{"compound": "La3Cu", "space_group": "Pnma", "system": "Lu dopant on a La site (Lu_La) (15-fold site), 1 out of 24", "method": "r²SCAN+SOC", "remark": "doubtful: it includes the strain energy of another functional's geometry", "substitution energy [eV]": 0.1}
{"compound": "MnFe2MgN", "space_group": "P4/mmm", "method": "r²SCAN", "elastic constant C13 [GPa]": 67.85, "elastic constant C33 [GPa]": 270.8, "elastic constant C44 [GPa]": 34.37, "largest spin moment on one atom [μB]": 3.283, "Poisson's ratio (Hill average)": 0.321, "longitudinal speed of sound in a polycrystal [km/s]": 6.436}
{"compound": "CsRb2LaF6", "space_group": "C2/m", "system": "(010) slab, slab thickness = 10.5 Å", "method": "HSEsol", "calculated band gap [eV]": 6.8}
{"compound": "CdZnS2", "space_group": "P-4m2", "method": "GW (G0W0@PBEsol)", "calculated widest gap near the Fermi level [eV]": 2.052, "calculated gap between filled and empty levels [eV]": 2.052}
{"compound": "Ca6GaAl", "space_group": "I4/mmm", "system": "(100) slab, slab thickness = 7.9 Å", "method": "r²SCAN", "mean distance to the nearest neighbour [Å]": 3.332, "distance between the film's outermost nuclei [Å]": 5.447, "shortest distance between two atoms [Å]": 3.121}
{"compound": "delafossite silver indium oxide", "space_group": "R-3m", "system": "Y dopant on an In site (Y_In), 1 out of 7", "method": "PET-OMat-S (machine-learned potential)", "substitution energy [eV]": -4.7}
{"compound": "half-Heusler MnPtSn", "space_group": "F-43m", "method": "GGA-PBEsol", "density of states within about 0.4 eV of the Fermi level [states/eV per atom]": 0.600, "spin polarisation near the Fermi level [%]": -16.19, "shear modulus (Hill average) [GPa]": 28.71, "Young's modulus (Hill average) [GPa]": 79.78, "elastic constant C11 [GPa]": 151.4, "elastic constant C12 [GPa]": 105.0}
{"compound": "InSiTeS2", "system": "atomically thin sheet", "method": "r²SCAN", "electron affinity [eV]": 4.3}